First-principles data

CsBe4As3 (P4/mmm, no. 123) by DFT-LDA → atomic volume 17.7 Å3/atom
In5Te6 (C2/m, no. 12), -4.5% biaxial strain in the (010) plane by r2SCAN+rVV10+SOC → atomic volume 29.0 Å3/atom
MnFePd2 (I4/mmm, no. 139) by SevenNet-l3i5 (machine-learned potential) (remark: not the ground state) → atomic volume 14.6 Å3/atom
CdHg3S2Te2 (R3m, no. 160), -2% uniaxial strain along [1-100] by DFT (PBEsol) → atomic volume 29.6 Å3/atom
ZrWN2 (P-6), -1% biaxial strain in the (0001) plane by MACE-MPA-0 (machine-learned potential) → atomic volume 11.5 Å3/atom
Y2PdCu3Ga4 (P-4m2) by HSE06 hybrid DFT → atomic volume 17.4 Å3/atom
AgSnAs (R-3m, no. 166) by rev-vdW-DF2 → atomic volume 23.5 Å3/atom
Ta2TiMoSi4 (Pmm2, no. 25), +0.5% uniaxial strain along [010] by DFT (PBEsol) → atomic volume 15.1 Å3/atom
HfPdAuAl (F-43m, no. 216) by r2SCAN meta-GGA → atomic volume 17.0 Å3/atom
BaLiPt (P4/nmm, no. 129) by BLYP → atomic volume 26.0 Å3/atom
Ti4InCN2 (P-6m2) by mBEEF → atomic volume 12.0 Å3/atom
C20H8Br2Mn2O8S2 (P-1, no. 2) by rVV10 → atomic volume 13.2 Å3/atom